Relaxed structures from a DFT study of interstitial Zr at the 90° Shockley partial in Si (Fd-3m)

They can include metastable forms and reference structures, such as a clean host or a free molecule. Learned potentials proposed many of the starting structures, and made any amorphous part.

The defect in the dipole's cell (Si576Zr), relaxed in r2SCAN:
577
Lattice="18.8602 -18.9094 0.0129 21.0645 18.9094 -0.0214 0 0 15.3992" pbc="T T T"
Si 19.662 -16.148 0.031
Si 21.846 -15.345 0.026
Si 15.076 -12.995 0.024
Si 21.747 -12.988 0.017
Si 17.297 -12.201 0.022
Si 23.93 -12.158 0.013
Si 10.544 -9.857 0.03
Si 17.263 -9.837 0.016
Si 23.902 -9.816 0.008
Si 19.488 -9.051 0.013
Si 19.516 -6.691 0.012
Si 8.257 -5.887 0.013
Si 15.067 -5.896 0.007
Si 21.743 -5.9 0.007
Si 28.343 -5.925 0.018
Si 28.395 -3.578 0.026
Si 8.185 -3.513 0.002
Si 15.165 -3.53 0.005
Si 21.843 -3.542 0.006
Si 3.682 -2.761 0.023
Si 17.437 -2.754 0.004
Si 24.076 -2.75 -0.003
Si 17.736 -0.404 0.012
Si 1.115 0.4 0.049
Si 34.503 0.379 0.021
Si 7.346 2.789 0.003
Si 20.25 2.753 0.008
Si 13.746 2.895 0.015
Si 22.498 3.546 0.008
Si 15.955 3.608 0.004
Si 36.233 3.552 0.015
Si 29.352 5.84 0.024
Si 16.015 5.944 0.003
Si 22.61 5.904 0.004
Si 18.223 6.721 -0.001
Si 24.856 6.678 0.008
Si 31.598 6.656 0.025
Si 24.888 9.045 0.005
Si 18.241 9.07 -0.003
Si 13.849 9.828 0.015
Si 27.125 9.823 0.011
Si 20.453 9.851 -0.002
Si 13.825 12.161 0.042
Si 20.419 12.206 -0.003
Si 27.101 12.2 0.001
Si 16.017 12.949 -0.013
Si 22.629 12.993 -0.003
Si 22.537 15.351 -0.003
Si 18.105 16.135 -0.003
Si 30.611 -2.839 0.143
Si 3.37 -0.399 0.09
Si 7.633 0.425 0.075
Si 34.019 2.712 0.055
Si 29.305 3.447 0.057
Si 13.351 0.613 0.263
Si 31.192 -0.617 0.723
Si 11.138 0.615 1.256
Si 11.719 -3.425 1.808
Si 33.354 -0.614 1.772
Si 10.582 2.867 1.76
Si 16.337 -16.146 1.948
Si 18.536 -15.344 1.95
Si 18.429 -12.987 1.943
Si 25.029 -12.96 1.924
Si 13.897 -12.255 1.946
Si 20.636 -12.196 1.939
Si 13.892 -9.863 1.935
Si 20.599 -9.841 1.934
Si 27.187 -9.82 1.904
Si 16.132 -9.063 1.943
Si 29.405 -9.098 1.921
Si 22.806 -9.041 1.933
Si 29.399 -6.78 1.925
Si 16.164 -6.686 1.943
Si 22.831 -6.691 1.929
Si 9.433 -6.633 1.937
Si 18.41 -5.906 1.937
Si 25.046 -5.909 1.92
Si 11.686 -5.824 1.873
Si 25.132 -3.557 1.92
Si 18.512 -3.542 1.939
Si 33.759 -2.906 1.941
Si 27.348 -2.787 1.944
Si 14.056 -2.7 1.91
Si 20.76 -2.749 1.927
Si 21.034 -0.397 1.916
Si 27.576 -0.428 1.861
Si 23.302 0.395 1.868
Si 37.731 0.403 1.921
Si 23.61 2.743 1.921
Si 4.089 2.759 1.939
Si 16.964 2.761 1.937
Si 25.902 3.495 1.923
Si 6.237 3.607 1.908
Si 19.188 3.555 1.936
Si 12.715 3.73 1.92
Si 32.718 5.803 1.938
Si 19.291 5.912 1.929
Si 25.979 5.871 1.926
Si 12.737 6.037 1.928
Si 14.951 6.739 1.929
Si 21.518 6.7 1.93
Si 8.345 6.767 1.861
Si 28.262 9.034 1.939
Si 14.955 9.065 1.935
Si 21.55 9.06 1.929
Si 23.777 9.845 1.929
Si 17.151 9.854 1.927
Si 17.115 12.196 1.926
Si 23.752 12.21 1.928
Si 19.308 12.99 1.924
Si 25.977 13.004 1.929
Si 19.212 15.34 1.921
Si 21.399 16.142 1.92
Si 21.098 18.502 1.931
Si 9.426 -9.035 1.953
Si 31.593 -6.021 2.005
Si 4.833 -3.539 1.953
Si 7.058 -2.711 1.961
Si 14.531 -0.372 2.01
Si 4.49 0.412 2.013
Si 16.748 0.405 1.962
Si 30.375 2.646 2.022
Si 32.726 3.388 1.953
Si 28.239 6.638 1.961
Si 31.583 -3.7 2.065
Si 6.801 -0.343 2.113
Si 29.763 0.346 2.254
Si 11.236 -0.343 3.465
Si 34.313 0.346 3.717
Si 9.474 3.682 3.695
Si 26.087 -9.073 3.835
Si 26.086 -6.746 3.843
Si 12.792 -6.632 3.828
Si 28.3 -6.047 3.843
Si 28.321 -3.742 3.845
Si 21.84 -3.548 3.846
Si 24.063 -2.758 3.838
Si 10.659 -2.65 3.757
Si 24.292 -0.403 3.821
Si 36.603 -0.412 3.797
Si 26.513 0.365 3.777
Si 34.001 2.705 3.838
Si 13.686 2.785 3.828
Si 22.52 3.542 3.85
Si 36.222 3.535 3.84
Si 9.453 6.006 3.763
Si 11.644 6.771 3.849
Si 22.515 15.342 3.849
Si 18.109 16.145 3.845
Si 19.659 -16.148 3.873
Si 21.843 -15.344 3.872
Si 15.072 -13.009 3.863
Si 21.738 -12.993 3.864
Si 17.294 -12.212 3.865
Si 23.929 -12.196 3.857
Si 10.547 -9.868 3.87
Si 23.889 -9.853 3.854
Si 17.264 -9.848 3.862
Si 19.488 -9.059 3.859
Si 12.776 -9.031 3.852
Si 19.518 -6.7 3.856
Si 15.053 -5.869 3.866
Si 21.741 -5.904 3.852
Si 8.322 -5.807 3.872
Si 34.818 -3.615 3.891
Si 15.126 -3.492 3.871
Si 8.311 -3.392 3.86
Si 3.654 -2.77 3.87
Si 17.419 -2.74 3.867
Si 3.336 -0.409 3.879
Si 17.721 -0.39 3.924
Si 1.102 0.401 3.862
Si 13.433 0.426 3.902
Si 19.992 0.401 3.877
Si 26.979 2.696 3.876
Si 20.268 2.753 3.857
Si 7.303 2.89 3.858
Si 15.901 3.559 3.858
Si 29.352 5.831 3.909
Si 15.991 5.912 3.858
Si 22.624 5.906 3.851
Si 31.606 6.64 3.867
Si 18.204 6.7 3.856
Si 24.871 6.683 3.85
Si 11.638 9.09 3.853
Si 18.23 9.052 3.856
Si 24.907 9.059 3.85
Si 13.858 9.807 3.867
Si 20.441 9.843 3.855
Si 27.147 9.859 3.859
Si 13.845 12.125 3.89
Si 20.407 12.198 3.854
Si 27.144 12.251 3.851
Si 16.019 12.956 3.865
Si 22.616 12.986 3.851
Si 30.46 -2.889 3.981
Si 29.31 3.438 3.96
Si 7.712 0.6 4.127
Si 29.879 -0.636 4.402
Si 9.914 0.607 5.128
Si 27.71 -0.623 5.512
Si 10.45 2.852 5.63
Si 11.709 -3.438 5.742
Si 27.281 -2.903 5.743
Si 33.44 -0.416 5.711
Si 37.691 0.393 5.737
Si 8.358 6.745 5.712
Si 16.317 -16.156 5.786
Si 18.522 -15.357 5.793
Si 18.418 -12.999 5.793
Si 25.025 -12.947 5.796
Si 13.946 -12.205 5.788
Si 20.626 -12.209 5.79
Si 20.587 -9.853 5.786
Si 13.917 -9.831 5.775
Si 27.192 -9.833 5.755
Si 9.432 -9.058 5.802
Si 22.793 -9.061 5.778
Si 29.397 -9.07 5.787
Si 16.152 -9.047 5.784
Si 29.39 -6.75 5.79
Si 9.434 -6.654 5.794
Si 16.18 -6.68 5.78
Si 22.811 -6.715 5.778
Si 31.6 -6.021 5.814
Si 18.424 -5.904 5.781
Si 25.02 -5.946 5.768
Si 11.68 -5.836 5.768
Si 31.573 -3.708 5.847
Si 4.819 -3.555 5.785
Si 25.074 -3.61 5.764
Si 18.53 -3.545 5.779
Si 33.688 -2.782 5.778
Si 7.028 -2.712 5.775
Si 14.016 -2.696 5.82
Si 20.78 -2.749 5.777
Si 21.068 -0.4 5.792
Si 4.327 0.406 5.825
Si 16.587 0.41 5.847
Si 23.312 0.4 5.777
Si 30.647 2.687 5.834
Si 4.088 2.77 5.784
Si 16.952 2.753 5.785
Si 23.6 2.751 5.783
Si 19.186 3.544 5.778
Si 25.876 3.52 5.786
Si 32.872 3.519 5.789
Si 6.243 3.628 5.801
Si 12.661 3.587 5.755
Si 12.704 5.933 5.762
Si 19.291 5.905 5.778
Si 25.972 5.888 5.784
Si 32.789 5.885 5.783
Si 14.915 6.703 5.784
Si 21.519 6.691 5.776
Si 28.227 6.663 5.808
Si 14.933 9.043 5.799
Si 28.257 9.047 5.79
Si 21.551 9.052 5.776
Si 17.136 9.836 5.784
Si 23.778 9.834 5.776
Si 17.106 12.182 5.791
Si 23.748 12.199 5.772
Si 19.298 12.994 5.777
Si 25.97 12.99 5.775
Si 19.207 15.35 5.778
Si 21.398 16.147 5.777
Si 21.1 18.51 5.765
Si 6.533 -0.376 5.885
Si 14.265 -0.334 5.949
Si 31.234 0.379 5.933
Si 9.817 -0.375 7.312
Si 26.809 0.311 7.549
Si 10.408 -2.684 7.599
Si 24.47 -0.415 7.643
Si 9.468 3.677 7.588
Si 9.443 6 7.641
Si 19.655 -16.15 7.718
Si 21.84 -15.35 7.72
Si 15.081 -12.993 7.718
Si 21.741 -12.994 7.715
Si 17.3 -12.199 7.72
Si 23.923 -12.167 7.712
Si 10.555 -9.884 7.731
Si 17.265 -9.835 7.715
Si 23.891 -9.829 7.707
Si 12.786 -9.06 7.704
Si 19.49 -9.05 7.712
Si 26.096 -9.054 7.681
Si 12.814 -6.673 7.68
Si 19.519 -6.69 7.711
Si 26.105 -6.721 7.693
Si 28.311 -5.967 7.71
Si 8.259 -5.888 7.715
Si 15.069 -5.899 7.708
Si 21.746 -5.901 7.706
Si 28.329 -3.637 7.699
Si 34.76 -3.572 7.714
Si 8.186 -3.514 7.703
Si 15.167 -3.532 7.706
Si 21.852 -3.541 7.706
Si 3.682 -2.759 7.724
Si 17.44 -2.756 7.704
Si 24.088 -2.755 7.695
Si 17.739 -0.406 7.712
Si 36.676 -0.41 7.684
Si 1.102 0.398 7.735
Si 19.978 0.4 7.694
Si 34.453 0.373 7.655
Si 27.034 2.676 7.668
Si 34.054 2.703 7.696
Si 7.345 2.79 7.703
Si 20.257 2.75 7.706
Si 13.745 2.896 7.717
Si 29.345 3.428 7.695
Si 22.508 3.543 7.706
Si 15.953 3.61 7.707
Si 36.248 3.558 7.693
Si 29.37 5.825 7.715
Si 16.013 5.946 7.709
Si 22.615 5.902 7.705
Si 31.623 6.616 7.722
Si 11.647 6.745 7.681
Si 18.222 6.719 7.704
Si 24.86 6.676 7.708
Si 24.891 9.043 7.705
Si 11.641 9.068 7.687
Si 18.242 9.067 7.707
Si 13.844 9.84 7.722
Si 27.127 9.822 7.718
Si 20.452 9.854 7.7
Si 20.418 12.209 7.699
Si 27.102 12.199 7.705
Si 15.996 12.989 7.702
Si 22.628 12.995 7.698
Si 22.538 15.353 7.697
Si 18.081 16.141 7.697
Si 30.526 -2.925 7.765
Si 3.362 -0.399 7.785
Si 7.634 0.427 7.774
Si 13.813 12.176 7.751
Si 31.018 -0.673 7.982
Si 13.348 0.614 7.963
Si 11.136 0.617 8.957
Si 33.007 -0.451 9.304
Si 11.719 -3.428 9.508
Si 10.581 2.869 9.46
Si 16.351 -16.146 9.623
Si 18.546 -15.342 9.644
Si 18.431 -12.986 9.641
Si 25.028 -12.959 9.623
Si 13.897 -12.278 9.644
Si 20.636 -12.197 9.638
Si 13.89 -9.879 9.636
Si 20.599 -9.842 9.634
Si 27.186 -9.817 9.605
Si 9.431 -9.051 9.649
Si 16.13 -9.07 9.643
Si 29.403 -9.088 9.623
Si 22.805 -9.044 9.634
Si 29.392 -6.768 9.627
Si 16.163 -6.692 9.643
Si 22.83 -6.694 9.631
Si 9.435 -6.645 9.635
Si 18.411 -5.91 9.638
Si 25.045 -5.916 9.622
Si 11.685 -5.829 9.573
Si 25.134 -3.565 9.624
Si 18.516 -3.545 9.639
Si 20.767 -2.752 9.628
Si 27.353 -2.809 9.644
Si 14.055 -2.703 9.609
Si 33.657 -2.726 9.614
Si 27.648 -0.457 9.607
Si 21.047 -0.399 9.612
Si 23.322 0.386 9.56
Si 37.732 0.407 9.595
Si 23.62 2.736 9.616
Si 4.083 2.76 9.636
Si 16.965 2.758 9.635
Si 32.783 3.289 9.642
Si 25.916 3.485 9.612
Si 6.234 3.608 9.607
Si 19.19 3.551 9.632
Si 12.713 3.733 9.621
Si 19.293 5.907 9.628
Si 25.986 5.861 9.62
Si 12.735 6.041 9.629
Si 14.948 6.748 9.632
Si 21.518 6.7 9.627
Si 8.345 6.77 9.562
Si 28.268 9.016 9.639
Si 14.949 9.077 9.64
Si 21.552 9.06 9.627
Si 23.778 9.845 9.627
Si 17.145 9.866 9.627
Si 17.103 12.212 9.624
Si 23.753 12.21 9.626
Si 19.302 12.995 9.622
Si 25.978 13.006 9.629
Si 19.208 15.345 9.611
Si 21.397 16.143 9.617
Si 21.098 18.503 9.626
Si 31.575 -5.97 9.705
Si 31.53 -3.636 9.75
Si 4.835 -3.537 9.652
Si 7.059 -2.708 9.66
Si 14.528 -0.374 9.708
Si 4.487 0.413 9.706
Si 16.745 0.403 9.658
Si 30.323 2.613 9.695
Si 32.725 5.739 9.656
Si 28.251 6.611 9.656
Si 6.799 -0.341 9.811
Si 29.921 0.215 9.807
Si 11.235 -0.343 11.163
Zr 31.981 1.049 11.355
Si 9.473 3.686 11.396
Si 26.089 -9.069 11.538
Si 26.089 -6.741 11.548
Si 12.789 -6.64 11.527
Si 34.771 -3.543 11.528
Si 24.072 -2.762 11.544
Si 10.659 -2.651 11.455
Si 24.297 -0.41 11.519
Si 36.691 -0.425 11.511
Si 26.52 0.357 11.478
Si 13.686 2.784 11.526
Si 22.52 3.54 11.541
Si 36.303 3.548 11.544
Si 22.625 5.904 11.545
Si 9.453 6.011 11.463
Si 24.872 6.68 11.542
Si 11.645 6.779 11.55
Si 18.231 9.05 11.546
Si 24.908 9.056 11.545
Si 20.408 12.199 11.547
Si 27.146 12.246 11.548
Si 16.001 13.007 11.543
Si 22.617 12.986 11.548
Si 22.518 15.342 11.543
Si 18.101 16.129 11.539
Si 19.658 -16.146 11.574
Si 21.842 -15.342 11.573
Si 15.079 -13 11.566
Si 21.739 -12.991 11.565
Si 17.303 -12.209 11.568
Si 23.93 -12.193 11.558
Si 10.544 -9.887 11.569
Si 23.891 -9.85 11.555
Si 17.266 -9.846 11.563
Si 19.491 -9.058 11.56
Si 12.773 -9.043 11.551
Si 19.52 -6.699 11.557
Si 28.303 -6.04 11.554
Si 15.051 -5.874 11.565
Si 21.743 -5.904 11.555
Si 8.322 -5.809 11.567
Si 28.317 -3.734 11.562
Si 15.124 -3.496 11.569
Si 21.845 -3.549 11.55
Si 8.311 -3.393 11.557
Si 3.655 -2.767 11.567
Si 17.417 -2.744 11.565
Si 3.34 -0.406 11.575
Si 17.718 -0.393 11.618
Si 1.107 0.404 11.555
Si 13.432 0.426 11.6
Si 19.988 0.398 11.566
Si 34.465 0.354 11.578
Si 26.951 2.684 11.586
Si 20.268 2.75 11.552
Si 7.301 2.893 11.558
Si 15.901 3.558 11.555
Si 29.356 5.786 11.608
Si 15.991 5.911 11.555
Si 31.603 6.612 11.567
Si 18.204 6.698 11.55
Si 11.639 9.1 11.554
Si 13.852 9.838 11.567
Si 20.441 9.843 11.551
Si 27.149 9.853 11.553
Si 13.83 12.166 11.589
Si 30.442 -2.855 11.713
Si 34.091 2.784 11.662
Si 29.284 3.365 11.671
Si 7.711 0.603 11.826
Si 29.861 -0.618 12.273
Si 9.913 0.608 12.826
Si 27.681 -0.591 13.255
Si 10.45 2.852 13.328
Si 11.708 -3.438 13.44
Si 8.361 6.751 13.413
Si 16.333 -16.155 13.513
Si 18.535 -15.352 13.505
Si 18.424 -12.995 13.498
Si 25.028 -12.943 13.496
Si 13.941 -12.212 13.494
Si 20.631 -12.204 13.492
Si 13.914 -9.835 13.476
Si 20.591 -9.849 13.488
Si 27.197 -9.825 13.458
Si 9.427 -9.056 13.493
Si 22.798 -9.055 13.48
Si 29.402 -9.059 13.49
Si 16.149 -9.05 13.485
Si 9.431 -6.653 13.488
Si 16.177 -6.683 13.48
Si 22.817 -6.708 13.481
Si 29.4 -6.737 13.498
Si 31.602 -5.982 13.531
Si 18.421 -5.906 13.481
Si 25.028 -5.936 13.473
Si 11.678 -5.837 13.465
Si 4.819 -3.554 13.482
Si 25.09 -3.598 13.478
Si 18.526 -3.547 13.478
Si 27.303 -2.884 13.469
Si 20.775 -2.751 13.476
Si 33.715 -2.774 13.477
Si 7.028 -2.712 13.473
Si 14.015 -2.697 13.518
Si 21.052 -0.401 13.484
Si 33.471 -0.413 13.524
Si 4.327 0.407 13.525
Si 16.587 0.408 13.543
Si 23.288 0.402 13.46
Si 37.742 0.402 13.45
Si 4.088 2.772 13.486
Si 16.953 2.751 13.481
Si 23.581 2.751 13.482
Si 19.186 3.544 13.474
Si 25.848 3.526 13.485
Si 32.86 3.536 13.538
Si 6.243 3.631 13.502
Si 12.662 3.587 13.453
Si 12.705 5.932 13.458
Si 19.291 5.904 13.473
Si 25.963 5.89 13.48
Si 32.771 5.903 13.506
Si 28.223 6.647 13.5
Si 14.915 6.705 13.478
Si 21.52 6.691 13.472
Si 14.934 9.046 13.487
Si 28.256 9.037 13.482
Si 21.551 9.051 13.472
Si 17.137 9.839 13.467
Si 23.778 9.833 13.472
Si 17.106 12.187 13.456
Si 23.748 12.198 13.469
Si 19.301 12.989 13.472
Si 25.97 12.99 13.47
Si 19.212 15.344 13.471
Si 21.403 16.145 13.471
Si 21.135 18.511 13.471
Si 31.582 -3.654 13.575
Si 6.534 -0.376 13.584
Si 14.265 -0.335 13.646
Si 30.614 2.68 13.619
Si 31.167 0.342 13.945
Si 9.817 -0.375 15.011
Si 26.721 0.34 15.244
Si 10.408 -2.684 15.298
Si 24.416 -0.405 15.337
Si 9.469 3.675 15.287
Si 9.445 5.998 15.34
Si 12.783 -9.054 15.403
Si 26.109 -9.034 15.382
Si 12.812 -6.668 15.378
Si 26.13 -6.693 15.396
Si 34.807 -3.625 15.383
Si 36.719 -0.41 15.382
Si 19.973 0.402 15.393
Si 26.996 2.695 15.37
Si 11.648 6.741 15.379
Si 11.644 9.063 15.385
